Calculated properties

1. NaVMoO6 in P21/m: r2SCAN, of the electrons alone, at long wavelengths refractive index 1.983, birefringence 0.373
2. KLiSiF6 in P312: r2SCAN, of the electrons alone, at long wavelengths refractive index 1.336, birefringence 0.005
3. TeSeO4 in P21: HSE06+D3, of the electrons alone, at long wavelengths refractive index 2.109, birefringence 0.180
4. NbO(PO4) (niobium oxyphosphate) in Cc: r2SCAN, of the electrons alone, at long wavelengths refractive index 1.920, birefringence 0.162
5. wurtzite magnesium selenide: r2SCAN, of the electrons alone, at long wavelengths refractive index 2.057, birefringence 0.023 [lab value: MgSe (phase not stated): refractive index = 2.42 (at 589 nm)]
6. Rb3TbF6 in R3: r2SCAN, of the electrons alone, at long wavelengths refractive index 1.406, birefringence 0.008
7. YB3O6 (yttrium metaborate) in C2: PBEsol, of the electrons alone, at long wavelengths refractive index 1.667, birefringence 0.129
8. Cs3Na3Lu2F12 in Ia-3d: r2SCAN, of the electrons alone, at long wavelengths refractive index 1.413, birefringence 0.000
9. OsSeS in Pmn21: r2SCAN, of the electrons alone refractive index 4.094, birefringence 0.403
10. Cu2ZnBr4 in P-42m: r2SCAN, of the electrons alone refractive index 2.057, birefringence 0.009
11. LaBN2 in Cmc21: r2SCAN, of the electrons alone, at long wavelengths refractive index 2.489, birefringence 0.140
12. FeZrS in F-43m: r2SCAN, of the electrons alone refractive index 4.404, birefringence 0.000
13. Na2S4O6·2H2O in C2: r2SCAN, of the electrons alone, at long wavelengths refractive index 1.593, birefringence 0.137
14. GeOsS in Pmn21: r2SCAN, of the electrons alone, at long wavelengths refractive index 4.080, birefringence 0.445
15. Lu6WO12 in R-3: r2SCAN, of the electrons alone, at long wavelengths refractive index 2.096, birefringence 0.045
16. Sr2CdO2Cl2 in C2/m: r2SCAN, of the electrons alone, at long wavelengths refractive index 1.808, birefringence 0.028
17. irarsite (IrAsS) in P213: r2SCAN, of the electrons alone refractive index 3.726, birefringence 0.000
18. Cs2RbTlF6 in Fm-3m: r2SCAN, of the electrons alone, at long wavelengths refractive index 1.499, birefringence 0.000
19. AgPO3 (silver metaphosphate) in P21/c: r2SCAN, of the electrons alone, at long wavelengths refractive index 1.779, birefringence 0.015
20. Zr(SeO3)2 in P21: r2SCAN, of the electrons alone, at long wavelengths refractive index 1.871, birefringence 0.244
21. TlAlF4 in I4/mcm: r2SCAN, of the electrons alone, at long wavelengths refractive index 1.657, birefringence 0.111
22. Pb3ZrO6 in R3: r2SCAN, of the electrons alone, at long wavelengths refractive index 2.438, birefringence 0.076
23. Li3IBr2 in Cmc21: r2SCAN, of the electrons alone, at long wavelengths refractive index 1.676, birefringence 0.013
24. RbB2F7 in P1: r2SCAN, of the electrons alone, at long wavelengths refractive index 1.319, birefringence 0.013